We ran DFT-HSE06 on monoclinic Cu2MnSiSSe3 [Cm, No. 8] (in the Cu2CdSiSSe3 lattice) and found that its magnetic moment per atom is 0.62 μB per atom.
We ran DFT-PBEsol on tetragonal intermetallic Ni2Ag3 [I4/mmm, No. 139] and found that its magnetic moment per atom is 0.19 μB per atom.
When rhombohedral barium hexafluoroiridate(IV) (BaIrF6) [R-3m, No. 166] (-1.5% [11-20] uniaxial strain) is calculated with DFT-PBEsol, the magnetic moment per atom is 0.12 μB per atom.
When FeCoPd6 [P4/mmm] (-1.5% biaxial strain in the (001) plane) is calculated with HSE03, the magnetic moment per atom is 0.98 μB per atom.
We ran DFT-PBEsol on monoclinic intermetallic Rh4PtNi [Pm, No. 6] and found that its magnetic moment per atom is 0.30 μB per atom.
We ran N12 on rhombohedral ruthenium cobalt silicide (Ru3Co2Si5) [R-3m, No. 166] and found that its magnetic moment per atom is 0.18 μB per atom.
When V2Sn3S2Se8 [P3m1] is calculated with rev-vdW-DF2, the magnetic moment per atom is 0.15 μB per atom.
We ran DFT (LDA) on trigonal BaIrGeO6 [P312, No. 149] and found that its magnetic moment per atom is 0.00 μB per atom.